Calculated properties

r²SCAN gives interstitial B in Pd2Si (P-62m) (most stable site, B next to 2 Si and 3 Pd, B taken from α-rhombohedral B) (remark: not checked against measurements) a solution energy E_sol excluding zero-point energy of 1.00 eV.

r²SCAN gives a Cr_Al center in tetragonal TiAlN₂ (I4₁/amd, No. 141) (ordered phase of the alloy) (remark: not checked against measurements) a Cr impurity formation energy, referenced to bulk Cr and bulk Al of 0.69 eV.